Calculated properties

Q: What does r2SCAN+rVV10 give for BaSnSb (P4/nmm)?
A: The Im ε_inter at ħω = 0.5 eV is 2.2, the Im ε_inter at ħω = 0.75 eV is 1.7, the Im ε_inter at ħω = 1 eV is 2.8, the Im ε_inter at ħω = 1.25 eV is 7.4, the Im ε_inter at ħω = 1.5 eV is 14 and the Im ε_inter at ħω = 2 eV is 8.5.

Q: What does r²SCAN give for AlCuVZn (P4mm, tetragonal)?
A: The Im ε_inter at ħω = 3 eV is 18 and the Im ε_inter at ħω = 5 eV is 10.

Q: What does r²SCAN give for PdPtZn (Cm, monoclinic)?
A: The Im ε_inter at ħω = 0.5 eV is 91, the Im ε_inter at ħω = 0.75 eV is 46, the Im ε_inter at ħω = 1 eV is 32, the Im ε_inter at ħω = 1.25 eV is 25, the Im ε_inter at ħω = 1.5 eV is 23 and the Im ε_inter at ħω = 2 eV is 17.

Task: estimate the r2SCAN+rVV10 result for Ag4Br7Rb (Immm, orthorhombic).
Answer: Im ε_inter at ħω = 0.5 eV 13, Im ε_inter at ħω = 0.75 eV 4.3, Im ε_inter at ħω = 1 eV 9.2, Im ε_inter at ħω = 1.25 eV 7.8, Im ε_inter at ħω = 1.5 eV 1.2 and Im ε_inter at ħω = 2 eV 0.84

Q: What does r²SCAN give for Al9LaNi (P63/mmc, hexagonal)?
A: The Im ε_inter at ħω = 3 eV is 18 and the Im ε_inter at ħω = 5 eV is 5.3.

Q: What does r²SCAN give for NbNiP (Pnma, orthorhombic)?
A: The Im ε_inter at ħω = 0.5 eV is 78, the Im ε_inter at ħω = 0.75 eV is 52, the Im ε_inter at ħω = 1 eV is 38, the Im ε_inter at ħω = 1.25 eV is 28, the Im ε_inter at ħω = 1.5 eV is 23 and the Im ε_inter at ħω = 2 eV is 20.

Q: What does r²SCAN give for Sc2MgHfN (P4/mmm)?
A: The Im ε_inter at ħω = 3 eV is 9.9 and the Im ε_inter at ħω = 5 eV is 6.4.

Q: What does r2SCAN+rVV10 give for Sr2CuAsP (Pmmn)?
A: The Im ε_inter at ħω = 3 eV is 9.2 and the Im ε_inter at ħω = 5 eV is 6.7.

Q: What does r²SCAN give for BaPd2InSn (P4/nmm)?
A: The Im ε_inter at ħω = 3 eV is 6.0 and the Im ε_inter at ħω = 5 eV is 5.4.

Task: estimate the r²SCAN result for Mg2Ni2Zn (P4/mbm, tetragonal).
Answer: Im ε_inter at ħω = 0.5 eV 22, Im ε_inter at ħω = 0.75 eV 17, Im ε_inter at ħω = 1 eV 25, Im ε_inter at ħω = 1.25 eV 23, Im ε_inter at ħω = 1.5 eV 18 and Im ε_inter at ħω = 2 eV 17

Task: estimate the r²SCAN result for BNi6Sn2 (Fm-3m, cubic).
Answer: Im ε_inter at ħω = 3 eV 7.7 and Im ε_inter at ħω = 5 eV 12

Task: estimate the r²SCAN result for AgLaMg4 (P-62m, hexagonal).
Answer: Im ε_inter at ħω = 0.5 eV 69, Im ε_inter at ħω = 0.75 eV 55, Im ε_inter at ħω = 1 eV 40, Im ε_inter at ħω = 1.25 eV 30, Im ε_inter at ħω = 1.5 eV 27 and Im ε_inter at ħω = 2 eV 16